{"formula": "GaN(0001) with H background coverage around the reaction site", "case": "reaction NH3(g) + CH3* → NH2* + CH4(g) (exchange with a surface group; the molecule's H atom bonds to the surface group's C atom, and the rest of the molecule stays on the surface) at a surface Sc atom next to Ga, H coverage of 3/4 monolayer, adjacent Ga-H group, surface supercell of 1.05 nm²", "xc": "HSE06-D3(BJ)//r2SCAN+rVV10", "remark": "not checked against measurements", "reactant adsorption energy (negative if bound) [eV]": -2.03, "reaction energy after desorption of the gaseous product, relative to the separated reactants [eV]": -2.17, "product-complex energy relative to the separated reactants (products adsorbed, not yet desorbed) [eV]": -2.51, "energy required to desorb the gaseous product [eV]": 0.34}
{"formula": "clean Al(111) slab", "case": "etch step HBr(g) → Br (on 1 Al) + H (on 3 Al) (HBr breaking its H-Br bond), cell area 1.10 nm²", "xc": "r2SCAN+rVV10", "remark": "not checked against measurements", "reactant adsorption energy before reaction (negative means binding) [eV]": -0.22, "ΔE_rxn (separated reactants → product) [eV]": -1.25}
{"formula": "Si(100) 2×1 with both atoms of every dimer bearing one H", "case": "etch step (*Si)2(*SiH)Si(OH) + H2O(g) → (*Si)2Si(OH)2 + *SiH2 (H2O breaking the Si-Si dimer bond), cell area 1.18 nm²", "xc": "r2SCAN+rVV10", "remark": "not checked against measurements", "reactant adsorption energy before reaction (negative means binding) [eV]": -0.46, "ΔE_rxn (separated reactants → product) [eV]": -1.12}
{"formula": "amorphous SiO2 with 4.1 OH/nm²", "case": "reaction OH* + MeSO3H → O3SMe* + H2O (surface group's replacement), surface supercell of 1.45 nm²", "xc": "HSE06-D3(BJ)//r2SCAN+rVV10", "remark": "not checked against measurements; one patch of a glass that a learned potential made", "reactant adsorption energy (negative if bound) [eV]": -1.21, "reaction energy after desorption of the gaseous product, relative to the separated reactants [eV]": -0.48, "E_rxn at the most stable site found (separated products vs. separated reactants) [eV]": -0.54, "product-complex energy relative to the separated reactants (products adsorbed, not yet desorbed) [eV]": -1.02, "energy required to desorb the gaseous product [eV]": 0.54}
{"formula": "bare Mo(110)", "case": "reaction Ru(dmbd)(CO)3 → Ru(dmbd)(CO)2* + CO* (dissociative adsorption; dmbd = 2,3-dimethylbutadiene), 1.12 nm² cell", "xc": "r2SCAN+rVV10", "remark": "not checked against measurements", "reactant adsorption energy (negative if bound) [eV]": -5.59, "reaction energy ΔE, separated reactants → product [eV]": -5.58, "best-site reaction energy, separated reactants to product (best of the sites found) [eV]": -5.93}
{"formula": "(110) face of rutile TiO2 without adsorbates", "case": "etch step Br2(g) → Br (on 1 O) + Br (on 1 Ti) (Br2 breaking its Br-Br bond), cell area 1.15 nm²", "xc": "rev-vdW-DF2//r2SCAN+rVV10", "remark": "not checked against measurements; sensitive to the slab's thickness", "reactant adsorption energy before reaction (negative means binding) [eV]": -0.56, "ΔE_rxn (separated reactants → product) [eV]": -0.23}
{"formula": "bare β-Si3N4(0001)", "case": "etch step CH3Cl(g) → CH3 (on 1 N) + Cl (on 1 Si) (CH3Cl breaking its C-Cl bond), 1.50 nm² cell", "xc": "rev-vdW-DF2//r2SCAN+rVV10", "remark": "not checked against measurements; the surface is metastable, as it has a lower form", "reactant adsorption energy before reaction (negative means binding) [eV]": -1.01, "ΔE_rxn (separated reactants → product) [eV]": -2.54}
{"formula": "H-covered Ge(100)-(2×1) at 1 ML (one H per dimer atom)", "case": "reaction Ge-H* + AlMe2(OiPr) → Ge-AlMe(OiPr)* + CH4 (ligand exchange on a hydrogen-ended surface), surface supercell of 1.28 nm²", "xc": "r2SCAN+rVV10", "remark": "not checked against measurements", "reactant adsorption energy (negative if bound) [eV]": -0.62, "reaction energy after desorption of the gaseous product, relative to the separated reactants [eV]": -1.02, "product-complex energy relative to the separated reactants (products adsorbed, not yet desorbed) [eV]": -1.24, "energy required to desorb the gaseous product [eV]": 0.22}
{"formula": "HfF4 (100) surface", "case": "ligand transfer F* + Si(CH3)4 → CH3* + SiF(CH3)3, which hands CH3 to a top Hf atom (originally bonded to 6 F), cell area 1.52 nm²", "xc": "r2SCAN+rVV10", "remark": "not checked against measurements", "reactant adsorption energy before reaction (negative means binding) [eV]": -0.59, "ΔEr from isolated reactants to desorbed products [eV]": 0.65, "final-state energy before desorption, relative to the separated reactants [eV]": -0.37, "E_des(product) [eV]": 1.02}
{"formula": "clean GaN(000-1) surface with gallium adatoms in a (2×2) arrangement", "case": "reaction GaCl3(g) → GaCl2* + Cl* (dissociative adsorption; GaCl2 goes to the N rest atom and Cl to the Ga adatom) at an adatom and the nearest rest atom (bare Ga and bare N), surface supercell of 1.05 nm²", "xc": "RPBE//r2SCAN+rVV10", "remark": "not checked against measurements", "reactant adsorption energy (negative if bound) [eV]": -2.86, "reaction energy ΔE, separated reactants → product [eV]": -3.17}
{"formula": "otherwise H-passivated Si(110) surface", "case": "reaction Ge2H6(g) → GeH3* + GeH3* (dissociative adsorption) at two bonded surface atoms (bare Ge and bare Ge), surface supercell of 1.25 nm²", "xc": "rev-vdW-DF2//r2SCAN+rVV10", "remark": "not checked against measurements", "reactant adsorption energy (negative if bound) [eV]": -0.42, "best-site reaction energy, separated reactants to product (best of the sites found) [eV]": -1.77}
{"formula": "monolayer MoSe2", "case": "etch step Cl2(g) → Cl (held as an anion, near the surface but with no covalent bond to it) + Cl (on 1 Se) (Cl2 breaking its Cl-Cl bond), cell area 1.51 nm²", "xc": "HSE06-D3(BJ)//r2SCAN+rVV10", "remark": "not checked against measurements", "reactant adsorption energy before reaction (negative means binding) [eV]": -0.34, "ΔE_rxn (separated reactants → product) [eV]": 0.57}
{"formula": "otherwise H-covered 4H-SiC(11-20)", "case": "reaction H2(g) + Cl* → H* + HCl(g) (exchange with a surface group; the two bonds swap partners) at a surface Si atom, a neighbouring C bears H, 1.07 nm² cell", "xc": "HSE06-D3(BJ)//r2SCAN+rVV10", "remark": "not checked against measurements", "reactant adsorption energy (negative if bound) [eV]": -0.07, "reaction energy after desorption of the gaseous product, relative to the separated reactants [eV]": 0.99, "product-complex energy relative to the separated reactants (products adsorbed, not yet desorbed) [eV]": 0.77, "energy required to desorb the gaseous product [eV]": 0.22}
{"formula": "clean Si(001)-(2×1) with one Sb atom in the nearest equivalent top-layer site not bonded to the reaction site", "case": "reaction SiH3CH3(g) → SiH2CH3* + H* (dissociative adsorption) at the two atoms of one dimer (bare Si and bare Si), surface supercell of 2.36 nm²", "xc": "rev-vdW-DF2//r2SCAN+rVV10", "remark": "not checked against measurements", "reactant adsorption energy (negative if bound) [eV]": -0.48, "reaction energy ΔE, separated reactants → product [eV]": -2.20}
{"formula": "otherwise H-covered Si0.75Ge0.25(001)-2×1, strained to the lattice of Si (−1.0%)", "case": "reaction SiH2Cl2(g) → SiH2Cl* + Cl* (dissociative adsorption) at the two atoms of one dimer (bare Si and bare Si), 2.36 nm² cell", "xc": "ωB97M-V//r2SCAN+rVV10", "remark": "not checked against measurements; one random arrangement of the alloy", "reactant adsorption energy (negative if bound) [eV]": -0.53, "reaction energy ΔE, separated reactants → product [eV]": -2.50}
{"formula": "otherwise H-covered Si(001)-2×1", "case": "reaction B2H6(g) → BH3* + BH3(g) (dissociative adsorption; one BH3 stays on the Ga atom) at the two atoms of one dimer (bare Si and bare Ga), 2.36 nm² cell", "xc": "r2SCAN+rVV10", "remark": "not checked against measurements", "reactant adsorption energy (negative if bound) [eV]": -0.37, "reaction energy after desorption of the gaseous product, relative to the separated reactants [eV]": 0.38}
{"formula": "fluorinated beta-Ga2O3(010), 11.6 F/nm²", "case": "ligand transfer F* + Al(CH3)3 → CH3* + AlF(CH3)2, which hands CH3 to a top Ga atom (originally bonded to 3 F and 2 O; already with 2 CH3 in place of as many F; already 2.8 Å from its original site), cell area 1.37 nm²", "xc": "HSE06-D3(BJ)//r2SCAN+rVV10", "remark": "not checked against measurements; the surface is metastable, as it has a lower form", "reactant adsorption energy before reaction (negative means binding) [eV]": -1.38}
{"formula": "bare (001) surface of monoclinic HfO2", "case": "etch step *HfF3 + HF(g) → *HfF3-F + H (on 1 OH) (HF splitting its H-F bond; once the site has reacted with 3 HF), cell area 1.06 nm²", "xc": "rev-vdW-DF2//r2SCAN+rVV10", "remark": "not checked against measurements; the surface is metastable, as it has a lower form", "reactant adsorption energy before reaction (negative means binding) [eV]": -0.61, "ΔE_rxn (separated reactants → product) [eV]": -1.19}
{"formula": "hydroxylated monoclinic ZrO2(-111) surface with a bridging OH density of 4.5 nm⁻²", "case": "reaction OH* + MeSO3H → O3SMe* + H2O (surface group's replacement), surface supercell of 1.33 nm²", "xc": "HSE06-D3(BJ)//r2SCAN+rVV10", "remark": "not checked against measurements", "reactant adsorption energy (negative if bound) [eV]": -1.43}
{"formula": "clean Si(001)-2×1", "case": "reaction GeH4(g) → GeH3* + H* (dissociative adsorption; GeH3 goes to the Si atom and H to the As atom) at the two atoms of one dimer (bare Si and bare As), 2.36 nm² cell", "xc": "r2SCAN+rVV10", "remark": "not checked against measurements", "reactant adsorption energy (negative if bound) [eV]": -0.09, "best-site reaction energy, separated reactants to product (best of the sites found) [eV]": -1.36}
{"formula": "adsorbate-free InP(110)", "case": "reaction CBr4(g) → CBr3* + Br* (dissociative adsorption; CBr3 goes to the P atom and Br to the In atom) at two top atoms that surface each other across a trough (bare In and bare P), surface supercell of 1.47 nm²", "xc": "r2SCAN+rVV10", "remark": "not checked against measurements", "reactant adsorption energy (negative if bound) [eV]": -0.74, "best-site reaction energy, separated reactants to product (best of the sites found) [eV]": -2.11}
{"formula": "otherwise clean mixed-dimer GaP(001)-(2×4) surface", "case": "reaction H2(g) + CH3* → H* + CH4(g) (exchange with a surface group; the molecule's H atom bonds to the surface group's C atom, and the rest of the molecule stays on the surface) at a surface Ga atom, neighbouring P site occupied by H, cell area 2.36 nm²", "xc": "ωB97M-V//r2SCAN+rVV10", "remark": "not checked against measurements", "reactant adsorption energy (negative if bound) [eV]": -0.08, "reaction energy after desorption of the gaseous product, relative to the separated reactants [eV]": -0.41, "product-complex energy relative to the separated reactants (products adsorbed, not yet desorbed) [eV]": -0.55, "energy required to desorb the gaseous product [eV]": 0.14}
{"formula": "OH/H-terminated GaAs(110), with one OH per surface Ga and one H per surface As", "case": "reaction O-H* + Hf(NMe2)4 → O-Hf(NMe2)3* + HNMe2 (first ligand exchange), surface supercell of 1.35 nm²", "xc": "r2SCAN+rVV10", "remark": "not checked against measurements", "reactant adsorption energy (negative if bound) [eV]": -1.28, "reaction energy after desorption of the gaseous product, relative to the separated reactants [eV]": -1.38, "product-complex energy relative to the separated reactants (products adsorbed, not yet desorbed) [eV]": -2.07, "energy required to desorb the gaseous product [eV]": 0.69}
{"formula": "GaN(0001) with H background coverage around the reaction site", "case": "reaction NH3(g) + CH3* → NH2* + CH4(g) (exchange with a surface group; the molecule's H atom bonds to the surface group's C atom, and the rest of the molecule stays on the surface) at a surface B atom next to Ga, H coverage of 3/4 monolayer, adjacent Ga-H group, surface supercell of 1.05 nm²", "xc": "r2SCAN+rVV10", "remark": "not checked against measurements", "reactant adsorption energy (negative if bound) [eV]": -1.94, "reaction energy after desorption of the gaseous product, relative to the separated reactants [eV]": -0.96, "product-complex energy relative to the separated reactants (products adsorbed, not yet desorbed) [eV]": -1.16, "energy required to desorb the gaseous product [eV]": 0.19}